DFT results

Formula & System & Method & Mean internuclear distance r of the bonds taking part in the stretch [Å] \\
\hline
α-cristobalite SiO2(101) with a single-silanol density of 4.9 nm⁻² & band of the Si-O stretch of OH bonded to Si (mixed with the bend of OH bonded to Si; motion of the slab's own bonds; the lower in wavenumber of 2 such; 2 modes per cell) at the reacting site before the step O-SiMe3* + SiH2(NEt2)2 → O-SiH2(NEt2)* + SiMe3(NEt2) (earlier: SiMe3(NMe2) binds at O-H and loses NMe2 as HNMe2), computational cell 1.6 nm² in area & DFT (PBEsol) & 1.643 \\